First-principles data

crystal	symmetry	method	result
trigonal CaRhTeO6	P-31c, no. 163	r2SCAN	saturation magnetization 0.10 T
monoclinic MnN2Se2	C2/m, no. 12	r2SCAN+rVV10	saturation magnetization 0.33 T; spin polarisation at the Fermi level 99 %
hexagonal ScAgGa	P6_3/mmc, no. 194	r2SCAN	saturation magnetization 0.031 T; spin polarisation at the Fermi level 30 %
orthorhombic W5Mn	Cmmm, no. 65	r2SCAN	saturation magnetization 0.26 T; spin polarisation at the Fermi level 36 %
monoclinic Rb3Ca2NpO6	C2/m, no. 12	r2SCAN	saturation magnetization 0.11 T
Tl3CrBr6	P21/c	r2SCAN+U+rVV10	saturation magnetization 0.11 T
tetragonal Mn5Co	P4/mmm, no. 123	r2SCAN	saturation magnetization 0.66 T; spin polarisation at the Fermi level 2 %
triclinic CuRe2(NH3)4O8	P-1, no. 2	r2SCAN+rVV10	saturation magnetization 0.043 T
La3AgIn	Cmcm	r2SCAN	saturation magnetization 0.010 T; spin polarisation at the Fermi level 4 %
monoclinic U(C2O4)2·2H2O	C2/c, no. 15	r2SCAN+rVV10	saturation magnetization 0.12 T
orthorhombic Ti6CrGa5	Immm, no. 71	r2SCAN	saturation magnetization 0.10 T; spin polarisation at the Fermi level 4 %
hexagonal FeCo6Zn	P-6m2, no. 187	r2SCAN	saturation magnetization 1.73 T; spin polarisation at the Fermi level -68 %
trigonal K2BaMnV2O8	P-3m1, no. 164	r2SCAN+U	saturation magnetization 0.28 T
orthorhombic Ag2PuS3	Immm, no. 71	r2SCAN	saturation magnetization 0.38 T; spin polarisation at the Fermi level 61 %
cubic Rb2NaEuCl6	Fm-3m, no. 225	r2SCAN+rVV10	saturation magnetization 0.23 T
rhombohedral NaBa3PdO6	R-3c, no. 167	r2SCAN	saturation magnetization 0.066 T; spin polarisation at the Fermi level -98 %